First-principles data

According to r2SCAN molecular dynamics, the recoil ejection of Ga from the surface of amorphous InGaZnO4 (bare surface) (gallium at a depth of 1.28 Å from the slab's highest atom, attached through 4 Ga–O bonds, recoiling perpendicularly outward, 0 K, 1.16 nm² cell) (remark: not checked against measurements; it probably has to squeeze past another atom; a learned potential made the glass; from the kinematics of one elastic head-on hit from behind, so not a sputtering threshold) has a minimum incident He ion energy to reach the recoil threshold of 71.5 eV, a minimum incident Ne ion energy to reach the recoil threshold of 21.1 eV, a minimum incident Ar ion energy to reach the recoil threshold of 15.9 eV, a minimum incident Kr ion energy to reach the recoil threshold of 14.8 eV, a minimum incident Xe ion energy to reach the recoil threshold of 16.2 eV and an electron energy Ee required to produce the threshold recoil in a head-on elastic collision of 348 keV.
According to r2SCAN molecular dynamics, the recoil ejection of F from the surface of α-cristobalite SiO2(101) with 4.9 nm⁻² of single (non-geminal) silanols and 0.6 nm⁻² of added HF (F recoil perpendicular to and away from the surface, site 1.62 Å below the outermost atom, 1 F–Si surface bond, cell area 1.63 nm², 0 K) (remark: not checked against measurements; from the kinematics of one elastic head-on hit from behind, so not a sputtering threshold) has a minimum incident He ion energy to reach the recoil threshold of 14.7 eV, a minimum incident Ne ion energy to reach the recoil threshold of 8.46 eV, a minimum incident Ar ion energy to reach the recoil threshold of 9.67 eV, a minimum incident Kr ion energy to reach the recoil threshold of 14.0 eV, a minimum incident Xe ion energy to reach the recoil threshold of 19.1 eV and an electron energy Ee required to produce the threshold recoil in a head-on elastic collision of 68.6 keV.
According to r2SCAN molecular dynamics, the recoil ejection of Cl from the surface of monolayer of MoS2, then modified (S replaced by Cl: 1.4 per nm²) (kick along the outward normal to the Cl atom, which has 3 Cl-Mo bonds to the surface and is outermost, 1.40 nm² cell at 0 K) (remark: not checked against measurements; the fragment may still share charge with the slab where its flight was stopped; from the kinematics of one elastic head-on hit from behind, so not a sputtering threshold) has a minimum incident He ion energy to reach the recoil threshold of 8.29 eV, a minimum incident Ne ion energy to reach the recoil threshold of 3.27 eV, a minimum incident Ar ion energy to reach the recoil threshold of 3.03 eV, a minimum incident Kr ion energy to reach the recoil threshold of 3.62 eV, a minimum incident Xe ion energy to reach the recoil threshold of 4.51 eV and an electron energy Ee required to produce the threshold recoil in a head-on elastic collision of 46.7 keV.
According to r2SCAN molecular dynamics, the recoil ejection of Ti from the surface of fluorinated anatase TiO2(001), with 4.7 terminal F per nm² (titanium at a depth of 1.67 Å from the slab's highest atom, attached through 5 Ti–O bonds, recoiling perpendicularly outward, 0 K, 1.28 nm² cell) (remark: not checked against measurements; the free atom's calculated spin isn't the real one's; from the kinematics of one elastic head-on hit from behind, so not a sputtering threshold) has a minimum incident He ion energy to reach the recoil threshold of 55.2 eV, a minimum incident Ne ion energy to reach the recoil threshold of 18.9 eV, a minimum incident Ar ion energy to reach the recoil threshold of 15.9 eV, a minimum incident Kr ion energy to reach the recoil threshold of 17.0 eV, a minimum incident Xe ion energy to reach the recoil threshold of 20.1 eV and an electron energy Ee required to produce the threshold recoil in a head-on elastic collision of 271 keV.